{"formula": "Au₂GeBi₂(110) surface", "sg": "P1̄, triclinic", "case": "7.7 Å thick", "xc": "DFT (r2SCAN)", "work function [eV]": 3.99}
{"formula": "Au₃RhHf₂(110) surface", "sg": "P4mm, tetragonal", "case": "9.8 Å thick", "xc": "DFT-PBEsol", "work function [eV]": 4.63}
{"formula": "manganese monogermanide(101̄0) surface", "sg": "P6/mmm, hexagonal", "case": "15.9 Å thick", "xc": "DFT-PBEsol", "work function [eV]": 4.48}
{"formula": "InCu₂Ca(001) surface", "sg": "Pmma, orthorhombic", "case": "21.5 Å thick", "xc": "DFT-PBEsol", "work function [eV]": 3.54}
{"formula": "Ni₂RhIr(100) surface", "sg": "I4̄m2, tetragonal", "case": "7.2 Å thick", "xc": "DFT (r2SCAN)", "work function [eV]": 5.18}
{"formula": "Ta₂PdTe₆", "sg": "C2/m, monoclinic", "case": "two-dimensional (2D) nanosheet, 1 ML", "xc": "rev-vdW-DF2", "work function [eV]": 4.82}
{"formula": "PdAu3", "sg": "P63/mmc", "case": "(10-10) surface, 9.8 Å film", "xc": "MS0", "work function [eV]": 5.31}
{"formula": "Ti₃Zr₂C₅(001) surface", "sg": "Immm, orthorhombic", "case": "7.9 Å thick", "xc": "DFT-PBEsol", "work function [eV]": 3.42}
{"formula": "Sn₂NbHfS₈", "case": "two-dimensional (2D) nanosheet", "xc": "r2SCAN+D3(BJ)-ATM", "work function [eV]": 5.75}
{"formula": "Al₃V₂(001) surface", "sg": "P4₁32, cubic", "case": "8.3 Å thick", "xc": "hybrid DFT (HSE06)", "work function [eV]": 4.26}
{"formula": "AlCuZr(112̄0) surface", "sg": "P6̄m2, hexagonal", "case": "4.2 Å thick", "xc": "DFT (r2SCAN)", "work function [eV]": 4.19}
{"formula": "AlInPt₄Y₂(101̄0) surface", "sg": "P3̄m1, trigonal", "case": "11.5 Å thick", "xc": "DFT-PBEsol", "work function [eV]": 3.80}
{"formula": "ZrNbTe4", "sg": "C2/m", "case": "sheet, 1 layer", "xc": "rVV10", "work function [eV]": 4.76}
{"formula": "Pt₂Ta(001) surface", "sg": "Pnma, orthorhombic", "case": "8.5 Å thick", "xc": "r2SCAN+D3(BJ)", "work function [eV]": 4.18}
{"formula": "Mo₂ZrB₄(100) surface", "sg": "Immm, orthorhombic", "case": "7.8 Å thick", "xc": "DFT (r2SCAN)", "work function [eV]": 4.32}
{"formula": "Al₄CuCo₂(110) surface", "sg": "I4/mmm, tetragonal", "case": "9.8 Å thick", "xc": "r2SCAN+rVV10", "work function [eV]": 4.50}
{"formula": "Sn₄Cu₂Au", "case": "thin (0001)-oriented layer, roughly 9 angstroms thick, using the ordered phase's crystallographic axes, outermost tin atoms replaced by bismuth", "xc": "HSEsol", "work function [eV]": 4.39}
{"formula": "Al₅Ni₂RuTi₂(101) surface", "sg": "P4/mmm, tetragonal", "case": "8.6 Å thick", "xc": "HISS", "work function [eV]": 3.85}
{"formula": "Ga6Sn", "sg": "P4/nbm", "case": "(100) surface, 8.6 Å film", "xc": "hybrid DFT (HSE06)", "work function [eV]": 4.05}
{"formula": "RuMgO₄(001) surface", "sg": "P2/c, monoclinic", "case": "12.6 Å thick", "xc": "optB86b-vdW", "work function [eV]": 5.87}
{"formula": "NbW4", "sg": "C2/m", "case": "(100) surface, 6.5 Å film", "xc": "DFT-PBEsol", "work function [eV]": 4.40}
{"formula": "Ni₅Ir(101̄0) surface", "sg": "P6̄2m, hexagonal", "case": "15.0 Å thick", "xc": "DFT (LDA)", "work function [eV]": 4.78}
{"formula": "RuWV(100) surface", "sg": "P4/nmm, tetragonal", "case": "7.6 Å thick", "xc": "optB88-vdW", "work function [eV]": 3.68}
{"formula": "MnFe4Al3", "sg": "P4/mmm", "case": "(110) surface, 6.0 Å film", "xc": "DFT (r2SCAN)", "remark": "doubtful", "work function [eV]": 4.62}